## tetragonal NbPtAl2 (#123), +1.5% [001] uniaxial strain, lateral dimensions fixed
HISS results
density of states N(E) averaged over approximately E_F ± 0.2 eV: 0.345 states/eV per atom
mean carrier speed at the Fermi energy: 5.503 10⁵ m/s

## rock-salt GaTe (Fm-3m)
optB88-vdW results
density of states N(E) averaged over approximately E_F ± 0.2 eV: 0.442 states/eV per atom
mean carrier speed at the Fermi energy: 10.42 10⁵ m/s

## monoclinic PtAl6 (#12)
HSE06 results
density of states N(E) averaged over approximately E_F ± 0.2 eV: 0.263 states/eV per atom
Voigt–Reuss–Hill shear modulus: 43.30 GPa
VRH-averaged elastic modulus E: 114.4 GPa
Poisson's ratio (Hill): 0.321
polycrystalline P-wave velocity: 5.497 km/s
isotropic aggregate V_S: 2.823 km/s

## cubic PdIn2 (#225)
r2SCAN results
density of states N(E) averaged over approximately E_F ± 0.2 eV: 0.359 states/eV per atom
mean carrier speed at the Fermi energy: 12.27 10⁵ m/s